Computed values

Compound & Symmetry & Case & Functional & Remark & Result \\
\hline
InSb-IV & Cmcm & Ge dopant on a Sb site (6-fold site), 1 in 12 & GGA-PBEsol & - & unit-cell edge length a 5.992 Å; unit-cell edge length b 6.135 Å; lattice constant c 17.48 Å; average bond length at the dopant site (6 nearest neighbors) 2.954 Å; relative change in volume per atom -1.707 % \\
PdIn & C2/m & Hg substituting for In (next to 5 In and 6 Pd), 1 in 15 & r2SCAN meta-GGA & - & unit-cell edge length a 13.16 Å; unit-cell edge length b 4.425 Å; lattice constant c 7.600 Å; average bond length at the dopant site (11 nearest neighbors) 3.028 Å; relative change in volume per atom 0.086 % \\
Na2LiRhCl6 & R3 & neutral Rh interstitial, 30-atom cell & r2SCAN meta-GGA & - & net spin magnetization integrated over the cell 1 μ_B; largest atomic spin magnetic moment 1.503 μ_B \\
ordered Hg0.875Zn0.125Te & Pm & - & vdW-DF3-opt2 & - & calculated highest occupied to lowest unoccupied eigenvalue gap 0.000 eV \\
Ti5In2Sb & I4/mmm & - & r2SCAN meta-GGA & - & formation energy -0.36 eV/atom \\
KUF6 & R-3 & - & HSE06 hybrid DFT & - & magnetic moment per atom 0.12 μ_B/atom \\
Ba3Sc2TaO9 & P-3m1 & - & r2SCAN meta-GGA & - & unit-cell edge length a 5.850 Å; lattice constant c 7.191 Å \\
Co3PdNi2 & P4/mmm & - & EAM (force field) & - & elastic tensor component C44 102.2 GPa; Poisson's ratio (Voigt–Reuss–Hill average) 0.337; speed of sound (longitudinal, polycrystalline) 5.255 km s⁻¹; polycrystalline shear wave velocity 2.608 km s⁻¹; θ_D from elastic constants 383.2 K \\
CaTi2O4-type FeCr2O4 & - & neutral Cr antisite on the Fe site, 42-atom cell & OFR2 & - & net spin magnetization integrated over the cell 0.031 μ_B; largest atomic spin magnetic moment 3.502 μ_B \\
GaAlS3 & R32 & Sb dopant on a S site (site 1 of 2), 1 in 24 & GGA-PBEsol & - & ΔE_sub 3.12 eV \\
Cr3C & Pnma & (001) surface, 4.5 Å film & r²SCAN+rVV10 & - & calculated VBM–CBM gap 0.00 eV \\
Bi3InSe6 & Cmc21 & Sn substituting for In, 1 in 4 & GGA-PBEsol & - & ΔE_sub 0.74 eV \\
CaHfCu4Al2 & P-6m2 & W dopant on a Hf site, 1 in 4 & r2SCAN meta-GGA & - & unit-cell edge length a 4.216 Å; lattice constant c 8.434 Å; average bond length at the dopant site (14 nearest neighbors) 2.795 Å; relative change in volume per atom -1.550 % \\
Ti2Ta2Nb2C3(001) surface & C2/m & 14.5 Å film & r2SCAN meta-GGA & - & electronic DOS in a window of about ±0.2 eV centered on the Fermi energy 0.624 states/eV per atom \\
FeIrGa & P-62m & neutral Fe monovacancy, 27-atom cell, from the pure elements & HSE06 hybrid DFT & doubtful: it includes the strain energy of another functional's geometry & formation enthalpy 1.67 eV \\
WIrRh(010) surface & P21/m & 10.8 Å film & mBEEF & - & electronic DOS in a window of about ±0.2 eV centered on the Fermi energy 0.993 states/eV per atom \\